MgO by DFT (PBEsol) -> direction-averaged optical dielectric constant 3.246, mean long-wavelength refractive index 1.802, birefringence n∥ − n⊥ relative to the optic axis 0.000 [experiment: electronic permittivity = 3 (from n squared), refractive index = 1.71 (at 2000 nm)]
RbCdIrI₄Cl₂ (space group C2, #5) by DFT (PBEsol) -> direction-averaged optical dielectric constant 4.343, mean long-wavelength refractive index 2.084
NaAl₂BiO₆ (space group R3, #146), on the lattice of NaTi2BiO6 by r2SCAN+D3(BJ)-ATM (remark: doubtful) -> direction-averaged optical dielectric constant 4.873, mean long-wavelength refractive index 2.208
Cs₂MgPbTe₄ (space group I-42m, #121) by DFT (r2SCAN) (remark: doubtful) -> direction-averaged optical dielectric constant 6.502, mean long-wavelength refractive index 2.550
CsRbLi₂Hg₂Se₄ (space group Cmm2, #35), on the lattice of CsRbLi2Hg2Te4 by DFT (r2SCAN) -> direction-averaged optical dielectric constant 3.855, mean long-wavelength refractive index 1.964
post-perovskite MgGeO₃ by r2SCAN+D3(BJ) -> direction-averaged optical dielectric constant 3.632, mean long-wavelength refractive index 1.906 [experiment: MgGeO3 (phase not stated): refractive index = 1.755 (at 589 nm, middle principal value)]
CaTiN2 (space group P4/nmm), on the lattice of CaHfN2 by DFT (PBEsol) (remark: doubtful: two programs disagree under PBEsol) -> direction-averaged optical dielectric constant 9.256, mean long-wavelength refractive index 3.042
FrRbK₂OBr₂ (space group I4mm, #107) by DFT (PBEsol) (remark: doubtful) -> direction-averaged optical dielectric constant 3.007, mean long-wavelength refractive index 1.734
Zn₂SnGeN₄ (space group I-4, #82) by AK13 -> direction-averaged optical dielectric constant 6.022, mean long-wavelength refractive index 2.454
BaSrCdAs₂ (space group Cmc2₁, #36), on the lattice of BaSrMgAs2 by DFT (r2SCAN) (remark: doubtful) -> direction-averaged optical dielectric constant 9.125, mean long-wavelength refractive index 3.021
Cd₂MgHg₂ZnS₆ (space group Cm, #8), -1% biaxial strain in the (001) plane by DFT (r2SCAN) (remark: doubtful) -> direction-averaged optical dielectric constant 5.922, mean long-wavelength refractive index 2.433
Mg₂Zn₂SeTe₃ (space group Cm, #8), on the lattice of Mg2Zn2STe3 by r2SCAN+D3(BJ)-ATM -> direction-averaged optical dielectric constant 6.047, mean long-wavelength refractive index 2.459